Computed values

Th2Al3Si4 (Cmce) was studied in r2SCAN, where its density equals 6.37 g/cm³, its energy above competing phases equals 52 meV/atom, its cohesive energy equals 4.96 eV/atom and its states at Fermi level equals 0.47 per eV per atom.

tetragonal NdCr₂Si₂C (P4/mmm, #123) was studied in r2SCAN, where its formation energy equals -0.43 eV/atom.

Within r2SCAN, orthorhombic NbW (Cmmm, #65) is found to have a shear modulus of 77 GPa and a Young's modulus of 208 GPa.

Within r2SCAN+D4, orthorhombic PrO(NO₃) (Pcca, #54) is found to have a density of 4.81 g/cm³ and an energy above competing phases of -53 meV/atom.

Within r2SCAN, hexagonal TaMn₂ (P6₃/mmc, #194) is found to have a bulk modulus of 119 GPa.

Within r2SCAN+rVV10, CsLaCdSe3 (Cmcm) is found to have a shear modulus of 15 GPa and a Young's modulus of 36 GPa.

tetragonal AgZn₂InPo₄ (I-42m, #121) was studied in r2SCAN+rVV10, where its formation energy equals -0.20 eV/atom.

Within r2SCAN, tetragonal MgZrBi (P4/nmm, #129) is found to have a formation energy of -0.44 eV/atom.

the tetragonal LaZn₂Al₂(110) surface (I4/mmm, #139) was studied in r2SCAN, where its surface energy equals 1.31 J/m2.

pirquitasite (Ag₂ZnSnS₄) (I-4, #82) was studied in r2SCAN, where its formation energy equals -0.50 eV/atom.

orthorhombic Ti₆₃Fe (Fmm2, #42) was studied in r2SCAN, where its volume equals 17.2 Å³/atom.

tetragonal Cu₂₄PdTi₄Mo₃Se₃₂ (I-42m, #121) was studied in HSE06, where its calculated band gap equals 0.00 eV.

monoclinic PdAl₃₁Bi₁₆P₁₆ (C2, #5) was studied in r2SCAN+rVV10 (remark: the magnetic order is undecided), where its largest atomic moment equals 0.14 μB and its magnetisation equals 0.01 T.

CuPt-type In₀.₅Ga₀.₅P was studied in DD-r2SCANH with spin-orbit coupling, where its calculated band gap equals 1.60 eV. Experimentally, In0.5Ga0.5P (R3m) has a band gap of 1.8 eV (CuPt-ordered, 298 K, approximate, spontaneously ordered sample).

rhombohedral MgSb₂Te₄ (R-3m, #166) was studied in r2SCAN+rVV10, where its density equals 5.92 g/cm³, its energy above competing phases equals 14 meV/atom and its cohesive energy equals 2.86 eV/atom.

Within r2SCAN, rhombohedral Zr₂PS (R3m, #160) is found to have a volume of 18.4 Å³/atom.